Ag2SnSe2Te (Cm), Bi substituting for Te, 1 in 6 | AM05 (remark: doubtful: it includes the strain energy of another functional's geometry) | energy of substitution: 0.73 eV
(1 0 0) NaAgIn2Te4 surface (I-42m), 6.4 Å slab | hybrid DFT (HSE06) | calculated energy gap: 1.62 eV
UCu2P2 (P-3m1) | DFT (PBEsol) (remark: doubtful) | density of electronic states g(E) within roughly 0.2 eV on either side of the Fermi level: 0.861 states/eV per atom
(1 1 0) Mg3AgCu2 surface (P4/mmm), 8.8 Å slab | DFT (LDA) | E_vac − EF: 4.03 eV
palladium(II) bromide (PdBr2) (P4_2/mnm), selenium dopant on a bromine site (Se_Br), with 6.25% selenium | rev-vdW-DF2 | density of electronic states g(E) within roughly 0.4 eV on either side of the Fermi level: 0.533 states/eV per atom
zircon-type LuVO4 (I41/amd), Ta substituting for Lu, 1 in 6 | DFT (r2SCAN) | net spin magnetic moment per cell: 2 μB
(10-11) alpha-rhombohedral boron surface, 4.0 Å slab | WC (remark: doubtful: it includes the strain energy of another functional's geometry) | γ_surf: 2.45 J m⁻²
Zr3HfTi2Pd6 (Cmmm) | hybrid DFT (HSE06) | atomic volume: 17.5 A^3/atom